First-principles data

compound, space group, case, method, remark, result
tetragonal PtZr₂Si₂, P4/mbm, "Ir_Pt center, 1 of 6 replaced", PET-OMat-S (machine-learned potential), -, substitution energy -0.05 eV
cubic Pd₃V, Pm-3m, "Y_Pd center, 1 of 24 replaced", DFT (r2SCAN), doubtful, density of states within about 0.4 eV of the Fermi level 0.798 states/eV per atom; spin polarisation near the Fermi level 63.68 %; net spin moment of the cell 15.53 μB
LaAg3Sb2, P-3m1, "(10-10) surface, 12.0 Å film", DFT (r2SCAN), -, surface energy 0.81 J/m2
(100)-oriented monoclinic W₃Zr₃N₄ surface, C2, 7.8 Å thick layer, DFT (r2SCAN), -, surface energy 2.05 J/m2
trigonal Bi₂SrBa₂, P-3m1, -, DFT (LDA), -, energy of mixing from Sr3Bi2 and Ba3Bi2 in the P-3m1 structure 19.77 meV/atom
Ga5Al2As4Sb3, P1, "neutral As vacancy (site 2 of 4), 42-atom cell, from the pure elements", MS-B86bl, doubtful: it includes the strain energy of another functional's geometry, defect formation energy 2.96 eV
(001)-oriented monoclinic AlAuMgCa surface, C2/m, 7.6 Å thick layer, DFT (r2SCAN), -, surface energy 0.96 J/m2
Ag4AlGa3S8, C2, -, PET-OMAD-S (machine-learned potential), -, bulk modulus 69 GPa
(010)-oriented monoclinic HgGeSe surface, P2₁/m, 7.9 Å thick layer, DFT (r2SCAN), -, electron affinity 4.10 eV
monoclinic Ga₅N₃As₂, C2, -, vdW-DF-cx, -, calculated band gap 0.57 eV
(10-10)-oriented trigonal SnPd₆La₂ surface, P-3m1, 9.9 Å thick layer, DFT (PBEsol), doubtful, density of states within about 0.2 eV of the Fermi level 0.586 states/eV per atom
orthorhombic In₂SeS, Pmn2₁, -, DFT (PBEsol), doubtful: it relaxed to a cell whose proportions differ from the given one's by over 8%, transverse speed of sound in a polycrystal 1.854 km/s; elastic Debye temperature 211.3 K